Compound & Symmetry & Functional & 2p orbital population per C atom (occupied states) & Band center ε_2p − EF of occupied C states [eV] \\
\hline
Y2MnCuC & P4/mmm & r2SCAN meta-GGA & 3.5 & -2.84 \\